| Formula | System | Method | Remark | E_th (thermochemical, 0 K) [eV] |
|---|---|---|---|---|
| reaction AlCl3(OH2)(g) + e⁻ → AlCl2(OH2)⁻(g, weakly bound fragment complex) + Cl(g) | - | ωB97M-V//ωB97X-D3(BJ) | not checked against measurements | 3.26 |
| the gas-phase dissociative electron attachment e⁻ + Zr(OMe)2 → Zr(OMe) + OCH3⁻ | - | PBE0-D3(BJ)//ωB97X-D3(BJ) | not checked against measurements; a ground state's spin is unsure | 3.50 |
| H⁻ formation from gaseous SiHBr2I by electron-induced ion-pair dissociation, leaving SiBr2I⁺ | - | ωB97M-V//ωB97X-D3(BJ) | not checked against measurements | 10.34 |
| the gas-phase dissociative ionization e⁻ + SOF3 → SF3⁺ + O + 2 e⁻ | - | ωB97M-V//ωB97X-D3(BJ) | not checked against measurements | 12.23 |
| gas-phase dissociative electron attachment e⁻ + InCl2(SMe) → InCl(SMe)⁻ + Cl | - | CCSD(T)//ωB97X-D3(BJ) | not checked against measurements | 0.89 |
| electron-attachment-induced fragmentation of vapor-phase ReO2(OH) into ReO(OH)⁻ and neutral O | - | r2SCAN-D4//ωB97X-D3(BJ) | not checked against measurements | 5.61 |
| gas-phase dissociative ionization e⁻ + Zr(NH2)3(NMe2) → Zr(NH2)2(NMe2)⁺ + NH2 + 2 e⁻ | - | ωB97M-V//ωB97X-D3(BJ) | not checked against measurements | 9.76 |
| gas-phase dissociative ionization e⁻ + InEtCl2 → InCl2 + C2H5⁺ + 2 e⁻ | - | CCSD(T)//ωB97X-D3(BJ) | not checked against measurements | 10.63 |
| gas-phase dissociative ionization e⁻ + AlMe3(NHMe2) → AlMe2(NHMe2)⁺ + CH3 + 2 e⁻ | - | ωB97M-V//ωB97X-D3(BJ) | not checked against measurements | 8.37 |
| the gas-phase dissociative electron attachment e⁻ + CH2=C=O → CH2C + O⁻ | parent molecule: ketene | r2SCAN-D4//ωB97X-D3(BJ) | not checked against measurements | 6.12 |
| gas-phase ion-pair formation e⁻ + APTES → Si(OEt)3⁻ + NH2CH2CH2CH2⁺ (rearranged) + e⁻ | parent molecule: (3-aminopropyl)triethoxysilane | r2SCAN-D4//ωB97X-D3(BJ) | not checked against measurements | 8.38 |
| gas-phase dissociative electron attachment e⁻ + MoCl2(NCMe) → MoCl(NCMe)⁻ + Cl | NCMe: acetonitrile | CCSD(T)//ωB97X-D3(BJ) | not checked against measurements; some of this molecule's thresholds have a large triples correction | 3.45 |
| the gas-phase dissociative ionization e⁻ + GaMe2Et → GaMe2⁺ + C2H5 + 2 e⁻ | - | B2GP-PLYP-D3(BJ)//ωB97X-D3(BJ) | not checked against measurements | 8.85 |
| dissociative electron attachment to gas-phase BH2F yielding F⁻ and BH2 | - | B2GP-PLYP-D3(BJ)//ωB97X-D3(BJ) | not checked against measurements | 3.86 |
| electron-attachment-induced fragmentation of vapor-phase IrCl(NH2) into Ir(NH2)⁻ and neutral Cl | - | B2GP-PLYP-D3(BJ)//ωB97X-D3(BJ) | not checked against measurements; a ground state's spin is unsure; spin-contaminated | 2.87 |
| gas-phase dissociative ionization e⁻ + SbH(NHMe)2 → SbH(NHMe)⁺ + NHMe + 2 e⁻ | - | PBE0-D3(BJ)//ωB97X-D3(BJ) | not checked against measurements | 9.30 |